Calculated properties

LaLuCu2O2Se2 (space group P4mm), +1% isotropic strain within the (100) plane by PBEsol => energy relative to the unstrained cell 1.702 meV/atom, mean in-plane stress, positive in tension 1.644 GPa